First-principles data

Formula, Space group, System, Functional, Remark, Result
a-Si₃N₄ surface bearing 4.3 NH₂ groups and 4.3 NH groups per nm², -, "reaction [C4H10N]H* + Hf(NMe2)4 → [C4H10N]Hf(NMe2)3* + HNMe2 (Hf(NMe2)4 = tetrakis(dimethylamido)hafnium) at a full inhibitor layer of butylamine (bound by BuNH2 → C4H11N*; 1.7 per nm²), 1.16 nm² cell, gas at 10 Pa", transition-state theory on ωB97M-V//r2SCAN+rVV10, not checked against measurements; an unconfirmed saddle; its edge-sharing tetrahedra may be unusually reactive; one patch of a glass that a learned potential made; other bonds change too; the slab has a lower form; with estimated vibrations, "log10 of the site-normalised net rate (s⁻¹) at 150 °C, parallel reactions not considered -2.0; log10 of the site-normalised net rate (s⁻¹) at 250 °C, parallel reactions not considered -3.0; log10 of the site-normalised net rate (s⁻¹) at 350 °C, parallel reactions not considered -3.6"
gas-phase dissociation AlMe2(Me-amd) → AlMe(Me-amd) + CH3, -, "Me-amd: N,N'-dimethylacetamidinato", B2GP-PLYP-D3(BJ)//ωB97X-D3(BJ), not checked against measurements, 0 K bond dissociation energy 3.59 eV
gaseous GaCl2(OMe), -, name: dichloro(methoxo)gallium, ωB97M-V//ωB97X-D3(BJ), -, Ga 4s weight in the excess-electron MO of the relaxed anion 34 %; Ga 4p weight in the excess-electron MO of the relaxed anion 27 %; Cl 3p weight in the excess-electron MO of the relaxed anion 23 %; O 2p weight in the excess-electron MO of the relaxed anion 4 %; portion of the geometry-optimised anion's extra-electron orbital falling outside the shells occupied in the free atoms 7 %; root-mean-square radius of the excess electron's orbital at the optimized anion geometry 2.0 angstrom
the reaction Al(acac)(CH3)* → Al(CH3)* + acac* on Al/Ni-terminated NiAl(110), -, acac: acetylacetonate, optB88-vdW//rev-vdW-DF2, the same calculation in rev-vdW-DF2 missed its lab check; DFT didn't follow the whole path, activation energy (Ea) relative to the adsorbed reactant state 0.98 eV
amorphous InGaZnO4 of low density (5.53 g/cm³), -, "O atom (bonded to 1 In, 1 Ga and 1 Zn; to 1 In, 1 Ga and 2 Zn without the defect; 2.79 Å from the defect) at an O vacancy holding one H (charge -1; as H on metal; the missing O was bonded to 2 In and 1 Ga; nearest metals In at 1.4 Å, In at 2.1 Å, Ga at 2.7 Å, Ga at 3.2 Å and Zn at 3.2 Å)", LAK on r2SCAN geometries, "such values missed their lab check; a learned potential made the glass; it may ionize in a larger cell; metals trap two of the electrons, and in HSE06 such forms are almost never as stable as charge +1", electric quadrupole coupling constant C_Q of the O-17 nucleus 4.82 MHz
N(Si)2 dangling-bond defect near the interfaces of Si₃N₄ with the polar faces of Al₀.₂₅Ga₀.₇₅N, -, "3.3 Å into the amorphous Si3N4 from interface 1, the metal face, (0001), of Al0.25Ga0.75N against Si3N4, total charge 0, reaction: N• + H2 → N-H + H", RPBE, one path at one site in one model; not checked against measurements, activation energy of the forward reaction 0.14 eV; backward barrier 0.49 eV; ΔE = E_final − E_initial -0.34 eV
initially clean rutile TiO₂(110) with 5.2 adsorbed HF molecules per nm², -, 1.15 nm² cell, rev-vdW-DF2//r2SCAN+rVV10, "a rebuilt layer, which a real surface needn't reach; sensitive to the slab's thickness", "modification-induced vacuum level shift, measured against the potential deep inside the slab -0.09 eV"
the reaction cyclo[CCCHCHCH]* → CHCHCHCC* on Si-terminated PtSi(011) (axes b < a < c), -, -, rev-vdW-DF2, not checked against measurements; the surface itself rearranges, reaction energy at infinite separation of the adsorbed species 0.79 eV
"single Zn atom on defective monolayer h-BN (free-standing, single N vacancy)", -, -, r2SCAN+rVV10, this method missed its lab check, "binding strength at the deepest site, measured from the isolated atom (positive if bound) 0.52 eV; ETS − E_free atom for penetration through the sheet 2.81 eV; ΔE at the most stable site vs. bulk Zn 1.17 eV; transition-state energy for passing through the sheet, relative to bulk Zn 4.50 eV; energy at the global minimum site vs. adatom on the pristine sheet -0.38 eV; energy change from an adatom on the pristine sheet to the transition state for crossing the sheet 2.95 eV"
aqueous cleavage of the Si-H bond of Si(OSiH3)(SiH3)(OH)-H (a cluster model of silicon with oxygen) by OH⁻, -, "3 further explicit waters, etchant at 1 mol/L, an alternative to the lowest path found, associative path", DLPNO-CCSD(T)/CBS//B3LYP-D4 plus ωB97M-V/SMD solvation, this method missed its lab check, Gibbs free energy barrier at 25 °C (largest rise from the reactants or any preceding minimum) 54.4 kJ/mol
otherwise H-terminated 4H-SiC(000-1) with bilayer steps, -, "reaction H(g) + NH2* → NH* + H2(g) (abstraction by a radical) at a surface Si atom at a step's edge, a neighbouring Si bears H, 2.62 nm² cell", RPBE//r2SCAN+rVV10, not checked against measurements, E(separated products) − E(separated reactants) 0.03 eV
"BMe3 adsorbed on Ru(0001), with a full layer of H in fcc hollows", -, "coverage 0.99 per nm², intact", rev-vdW-DF2, not checked against measurements, adsorption energy (negative if bound) -0.36 eV
reaction Me-amd* + HI* → HMe-amd* + I* on Ir(111), -, "HMe-amd: N,N'-dimethylacetamidine, Me-amd: N,N'-dimethylacetamidinate", rev-vdW-DF2, this method missed its lab check, transition-state energy relative to the separately adsorbed reactants 0.23 eV
the reaction Al(N(CH3)2)Br* → Al(N(CH3)2)* + Br* on Al-terminated γ-TiAl(110), -, -, r2SCAN+rVV10//rev-vdW-DF2, the same calculation in rev-vdW-DF2 missed its lab check; the slab's lower magnetic state isn't used; the top lies below the separated reactants or products, activation energy (Ea) relative to the adsorbed reactant state 0.85 eV
gas-phase dissociative electron attachment e⁻ + ZrEtCl2 → ZrEtCl + Cl⁻, -, -, r2SCAN-D4//ωB97X-D3(BJ), not checked against measurements; a ground state's spin is unsure, minimum energy thermochemically required for the reaction at 0 K 1.79 eV
θ-aluminum(III) oxide, C2/m, "Gaᵢ, in the lowest form on its migration path", HSE, a rival form or path lies close; not checked against measurements, "minimum eigenvalue of the elastic dipole tensor P(q = +1), electron chemical potential at the VBM (positive for a defect that expands the host) 14.4 eV; median eigenvalue of Pij for q = +1 and EF = Ev (positive = lattice expansion) 25.4 eV; most positive principal value of the elastic dipole tensor for charge state +1, Fermi level pinned at the VBM (positive for an expansive defect) 40.9 eV"
zinc-blende AlAs, F-43m, "Hf on Al's site, charge +1, no free-carrier scattering, 1e20 defects/cm³, 300 K, relaxation-time approximation", PBEsol (partly with r2SCAN force constants) + T-matrix and Boltzmann transport, the same calculation in r2SCAN missed its lab check on dopants that give free carriers; the defect's scattering is probably a little low, phonon frequency f_50 at 50% of the accumulated κph 2.3 THz; phonon mean free path at 50% cumulative thermal conductivity 85 nm
gaseous Al(tBu)Cl2, -, name: (tert-butyl)dichloroaluminium, r2SCAN-D4//ωB97X-D3(BJ), not checked against measurements, EA_adiab 1.11 eV; vertical detachment energy (VDE) of the anion 2.06 eV
fcc Cu(100) covered by a random lattice gas of Cu adatoms at 0.25 monolayer coverage, -, "mean of 2 samples, 102 Å² surface cell", LAK + Boltzmann transport, the same calculation in r2SCAN missed its lab check, "non-specularity 1 − p of electron scattering (0 if specular) 0.393; Δρ·d per surface, thick-film limit 4.48 μΩ cm nm"
gas-phase reaction Hf(iPr)Cl3 → HfHCl3 + propene, -, -, transition-state theory on CCSD(T)//PBE0-D3(BJ), not checked against measurements, lg(k∞/s⁻¹) at T = 200 °C -1.8; lg(k∞/s⁻¹) at T = 300 °C 0.8; lg(k∞/s⁻¹) at T = 400 °C 2.6
delta-TaNi₃, -, "r2SCAN structure, axes a < c < b", LAK + Boltzmann transport with a constant mean free path, the same calculation in r2SCAN missed its lab check; so anisotropic that a polycrystal's value can lie far from the mean, "ordinary RH at 295 K (H ∥ a, low-field limit, negative if electron-like) 3.29 ×10⁻¹⁰ m³/C; ordinary low-field Hall coefficient RH for B ∥ b at 295 K (negative for electrons) -0.252 ×10⁻¹⁰ m³/C; normal Hall coefficient at 295 K in a weak magnetic field parallel to c (negative for n-type conduction) 0.097 ×10⁻¹⁰ m³/C; direction-averaged ordinary low-field Hall coefficient RH at 295 K (negative for electrons) 1.04 ×10⁻¹⁰ m³/C"
amorphous SiO2 with 4.1 OH per nm², -, "MoO2Cl2 adsorbed on a full inhibitor layer of 1,3-dimethylimidazol-2-ylidene (bound by IMe + H* → C5H9N2*; 0.7 per nm²), 1.45 nm² cell", r2SCAN+rVV10, not checked against measurements; includes a rearrangement of the surface; one patch of a glass that a learned potential made; the slab has a lower form, "adsorption energy of the intact molecule, negative when bound -1.49 eV"
diamond cubic elemental silicon, Fd-3m, "Au_Si, net spin 2 μB at charge +1 and 1 μB at charge 0", r²SCAN, the spin is unsure; a lower electronic state was found; such energies were too low in their lab check, classical (Franck-Condon) emission energy for radiative electron capture at charge +1 0.57 eV; Franck-Condon photoionization energy for electron release from charge 0 0.74 eV; vertical photoionization energy for hole emission from charge state +1 0.20 eV
Ta, Im-3m, "step along [001] on the (110) surface, unreconstructed, one layer high", r2SCAN+rVV10 on rescaled PBEsol geometries, this method missed its lab check, E_step per unit length (extrapolated to L → ∞ from terrace widths L = 4.6–13.9 Å) 137.1 meV/Å
bare Cu2O(111), -, "ordered monolayer of the carboxylic acid C13H10O2 (R-COOH → RCOO* + H*, R = biphenyl-4-yl, H* on a surface anion), 4.84 molecules per nm², 3 per cell", rev-vdW-DF2, "this kind of calculation missed its lab check; such changes were mostly too negative; a non-stoichiometric surface may be more stable; not every molecule is bonded to the surface; protons moved, so the layer isn't quite the equation's product; includes a rearrangement of the surface", coating-induced work function change Δφ from the vacuum level shift under flat-band conditions -2.02 eV
amorphous Ga₂O₃, -, "O atom (neighbours Ga at 1.86 Å (which has 5 O), Ga at 1.89 Å (3 O), Ga at 1.93 Å (5 O); 3.71 Å from the defect) at an O vacancy holding two H (charge +1; as one H on metal and a hydroxyl; the missing O was bonded to 3 Ga; nearest metals Ga at 2.0 Å, Ga at 2.2 Å, Ga at 2.6 Å, Ga at 2.7 Å and Ga at 2.9 Å)", HSE06 on r2SCAN geometries, not checked against measurements; a learned potential made the glass; this form is never the stable one in HSE06, contact hyperfine parameter for O-17 -75.4 MHz; smallest-magnitude principal value of the ¹⁷O hyperfine tensor -65.0 MHz; ¹⁷O hyperfine tensor eigenvalue of second-largest magnitude -65.9 MHz; ¹⁷O hyperfine principal value (largest in magnitude) -95.3 MHz
pristine Mo(110), -, "C atom (bonded to 2 H, C and S) of intact adsorbed BuSH, coverage 0.89 per nm²", r2SCAN ΔSCF on r2SCAN+rVV10 geometries, "its lab check passed, but had no case like this; at best metastable, as a reacted form is lower", "C 1s binding energy (referenced to the Fermi level, calibrated to one measured line) 285.11 eV"
the gas-phase dissociative ionization e⁻ + BMe2(SMe) → BMe2 + SMe⁺ + 2 e⁻, -, -, CCSD(T)//ωB97X-D3(BJ), not checked against measurements, minimum energy thermochemically required for the reaction at 0 K 13.80 eV
W(110) with 3.5×10¹⁴ Cl/cm² on its terrace, -, "etch step *WCl + *Cl → WCl2(g) (the W is an adatom, and takes Cl from the terrace), 1.13 nm² cell", RPBE//r2SCAN+rVV10, not checked against measurements, ΔE_rxn (to adsorbed products) 0.05 eV
gaseous CH3CH2CH3, -, 10 Pa in 100 Pa of N2, unimolecular rate theory on ωB97M-V//PBE0-D3(BJ), this method missed its lab check on main-group rates, "log10(k_max / s⁻¹) for total one-step unimolecular decomposition at 100 °C, with k_max an upper bound -32.6; log10(k_max / s⁻¹) for total one-step unimolecular decomposition at 200 °C, with k_max an upper bound -21.6; log10(k_max / s⁻¹) for total one-step unimolecular decomposition at 300 °C, with k_max an upper bound -14.4; log10(k_max / s⁻¹) for total one-step unimolecular decomposition at 400 °C, with k_max an upper bound -9.5; temperature at which the upper bound on the total single-step unimolecular decomposition rate constant reaches 0.01 s⁻¹ 665 °C"
"fluorinated monoclinic HfO2(-111), with 18.3 F per nm²", -, "surface Hf atom (bonded to 3 O and 4 F, and to O of the adsorbate; 2.2 Å below the adsorbate-free surface's top heavy atom) beside intact adsorbed Mo(CO)6, coverage 0.76 per nm²", r2SCAN on r2SCAN+rVV10 geometries, "the surface is metastable, as it has a lower form; a bond of the surface opens; less sure, as electrons probably drifted into a level that the hole pulls down", "Bader charge on Hf in the core-hole state, including the charge of the hole 2.83 e"
CBrI₂ → CBrI + I (gas phase), -, -, r2SCAN-D4//ωB97X-D3(BJ), not checked against measurements, 0 K bond dissociation energy 1.91 eV